{"compound": "GeSi2W5", "space_group": "#46", "system": "(100) biaxial strain, ε = +1.2%", "method": "PBEsol", "maximum first-shell W–neighbour separation r_max [Å]": 3.299, "out-of-plane strain normal to (100) [%]": -0.924}
{"compound": "AlBi2FeO6", "space_group": "#146", "system": "(0001) biaxial strain, ε = +2%", "method": "vdW-DF-cx", "remark": "not the ground state", "largest local spin magnetic moment μ_spin [μB]": 3.944}